{"compound": "ordered Si₁.₅Ge₀.₅C", "space_group": "Cm, #8", "system": "(001)-plane biaxial strain: -0.75%", "method": "r2SCAN meta-GGA", "DOS near EF (about ±0.4 eV) [states/eV per atom]": 0.127, "strain energy [meV/atom]": 1.089, "⟨σ∥⟩ (tension positive) [GPa]": -1.705}
{"compound": "ordered Sc₀.₈Al₀.₂N", "space_group": "I4/mmm, #139", "system": "uniaxial strain ∥ [100]: +1%", "method": "SevenNet-l3i5+D3(BJ) (machine-learned potential)", "strain energy [meV/atom]": 1.209, "uniaxial stress (tension positive) [GPa]": 3.593}
{"compound": "MgMnSSe", "space_group": "R3m, #160", "method": "DFT (PBEsol)", "remark": "not the ground state", "a-axis lattice constant [Å]": 3.732, "cell parameter along the c axis [Å]": 18.27, "crystallographic density Dx [g cm⁻³]": 4.301, "average nearest-neighbor distance [Å]": 2.608}
{"compound": "2H-WSe₂", "system": "(0001)-plane biaxial strain: +1.5%", "method": "DFT (PBE)", "calculated band gap Eg [eV]": 0.85, "measured": "unstrained WSe2 (2H, P63/mmc): band gap = 1.2 eV (bulk, indirect)"}
{"compound": "Ga3P2Sb", "space_group": "P3m1", "system": "-2% biaxial strain in the (0001) plane", "method": "PET-OMAD-S (machine-learned potential)", "mean atomic volume [A^3/atom]": 22.0}
{"compound": "PbSi₅C₅Sn", "space_group": "P3, #143", "method": "PET-OMat-S (machine-learned potential)", "mean atomic volume [A^3/atom]": 13.6}
{"compound": "LuLa₄Sc₃Si₄", "space_group": "C2/m, #12", "system": "uniaxial strain ∥ [001]: -0.5%", "method": "DFT (PBE)", "calculated band gap Eg [eV]": 0.00}
{"compound": "zinc-blende CdS", "space_group": "F-43m", "system": "+1.5% biaxial strain in the (111) plane, other dimensions held", "method": "PBEsol0", "calculated band gap Eg [eV]": 2.57, "measured": "unstrained CdS (cubic, F-43m): band gap = 2.41 eV"}
{"compound": "NiMn", "space_group": "P4/mmm, #123", "system": "uniaxial strain ∥ [001]: +1.5%", "method": "r2SCAN meta-GGA", "remark": "doubtful", "DOS near EF (about ±0.4 eV) [states/eV per atom]": 0.680}
{"compound": "ordered Sc₀.₂₅Al₀.₇₅N", "space_group": "P-43m, #215", "system": "with the lattice vectors of GaAl₃N₄", "method": "GW (G0W0@PBE)", "calculated minimum vertical band gap [eV]": 4.888}
{"compound": "Na₃VO₄", "space_group": "I-42m, #121", "system": "(001)-plane biaxial strain: +0.8%", "method": "DFT (PBE)", "mean atomic volume [A^3/atom]": 15.4}
{"compound": "RuCo₃NiSi₁₀", "space_group": "Imm2, #44", "method": "DFT (PBEsol)", "E_f [eV atom⁻¹]": -0.52}
{"compound": "MgAg₂GeTe₄", "space_group": "I-4, #82", "system": "(001)-plane biaxial strain: -1.6%", "method": "DFT-LDA", "calculated minimum vertical band gap [eV]": 0.178}
{"compound": "Sr₂RuTaO₆", "space_group": "P4/mmm, #123", "method": "SevenNet-l3i5 (machine-learned potential)", "remark": "without LO-TO splitting", "top zone-centre optical mode [1/cm]": 740}
{"compound": "HfTiGe₂Si₂", "space_group": "F222, #22", "method": "r2SCAN meta-GGA", "E_f [eV atom⁻¹]": -0.42}
{"compound": "BaS", "space_group": "P63/mmc", "system": "started as NiAs type", "method": "HSE06 hybrid DFT", "calculated minimum vertical band gap [eV]": 3.272, "measured": "BaS (NaCl type, Fm-3m): smallest direct gap = 3.94 eV (single crystal, 2 K, direct gap at X point)"}